evGW0@r2SCAN gives ordered Sc0.5Ga0.5N (space group Cmmm) a calculated band gap of 2.0 eV.
HSE06 predicts that scheelite-type HfO4Si (space group I4_1/a) has a calculated band gap of 6.7 eV. When HfO4Si (amorphous) is measured, the band gap is 6.0 eV.
HSE06 predicts that ordered Hf0.5Zr0.5TaV2Ge2 (space group I4mm) has a calculated band gap of 0.0 eV.
DD-r2SCANH predicts that AgAlO8Se2 (space group C2/m) has a calculated band gap of 5.6 eV.
DD-RSH-CAM predicts that H3MgRb (space group R-3m) has a calculated band gap of 5.2 eV.
HSE06 predicts that Al3Ni5 (space group Cmmm) (+3% (010) biaxial strain) has a calculated band gap of 0.0 eV.
HSE06 predicts that Sn3Te2I2 (space group C2/m) has a calculated band gap of 1.0 eV.
PBEsol gives AlAs3Ga4N2 (space group C2) (P = 4 GPa) a calculated band gap of 0.6 eV.
r2SCAN0 predicts that LaO2SeY (space group I4mm) has a calculated band gap of 4.3 eV.
HSE06 predicts that K2SnSe3 (space group P-1) (-1.5% biaxial strain in the (001) plane) has a calculated band gap of 2.6 eV.
LDA gives LiS8 (space group P-1) (P = 3 GPa) a calculated band gap of 0.0 eV.
r2SCAN+SOC gives Zr4Pt2CN (space group P-3m1) a calculated band gap of 0.0 eV.
WC predicts that FeV2W (space group P4/mmm) has a calculated band gap of 0.0 eV.
HSE12 predicts that Rb2TeO2F4 (space group I4/m) (-2.4% uniaxial strain along [001], other dimensions held) has a calculated band gap of 5.8 eV.
r2SCAN predicts that HfPt6Sr3Ti2 (space group Cmmm) has a calculated band gap of 0.0 eV.
r2SCAN gives wurtzite-derived N2SiZn (+1% equibiaxial strain in (001), other strain components zero) a calculated band gap of 3.7 eV.
SCAN+rVV10 predicts that GeIn2N4Zn (space group Pm) (same cell size and shape as In2ZnSnN4) has a calculated band gap of 0.0 eV.
HSE06 predicts that Au2PbSb2 (space group C2/m) has a calculated band gap of 0.0 eV.
TASK gives Ca2PbBr6 (space group C2/m) a calculated band gap of 5.0 eV.
HSE03 gives C3HfSi2 (space group Pmm2) a calculated band gap of 0.9 eV.
HSE06+D3(BJ) gives TiPt2S2Se4 (space group P3m1) (at 1 GPa) a calculated band gap of 0.0 eV.
r2SCAN predicts that Ba2O6SnTi (space group Fm-3m) has a calculated band gap of 3.4 eV.
LDA predicts that Ca2O3Zn (space group P-3m1) has a calculated band gap of 3.0 eV.
mBJ gives GePtZr (space group F-43m) (-3% (001) biaxial strain) a calculated band gap of 1.2 eV.